First-principles data

According to r²SCAN, BaRhS2O8 [P-1, triclinic] has a m_e* (DOS) of 14 m_0, an effective DOS N_c (T = 300 K) of 1.3e+21 cm^-3, an energy of the next same-spin conduction band above the lowest conduction band of 0.08 eV, an effective mass of a hole (m*_h) of 18 m_0, a m_h* (DOS) of 11 m_0 and a hole effective density of states (Nv) at 300 K of 9e+20 cm^-3. According to r2SCAN+rVV10, YTa6Cl18 [R-3] has a m_e* (DOS) of 12 m_0, an effective DOS N_c (T = 300 K) of 1e+21 cm^-3, a m_h* (DOS) of 9.6 m_0 and a hole effective density of states (Nv) at 300 K of 7.5e+20 cm^-3. At the r2SCAN+rVV10 level, Rb8I4Br3 [C2/m] shows a m_e* (DOS) of 0.80 m_0, an effective DOS N_c (T = 300 K) of 1.8e+19 cm^-3, an energy of the next same-spin conduction band above the lowest conduction band of 0.91 eV, an effective mass of a hole (m*_h) of 3.7 m_0, a m_h* (DOS) of 3.7 m_0 and a hole effective density of states (Nv) at 300 K of 1.8e+20 cm^-3. According to r2SCAN+U, NiNaK2F6 [I4/mmm, tetragonal] has a m_e* (DOS) of 4.7 m_0, an effective DOS N_c (T = 300 K) of 2.6e+20 cm^-3, a m_h* (DOS) of 6.1 m_0 and a hole effective density of states (Nv) at 300 K of 3.8e+20 cm^-3.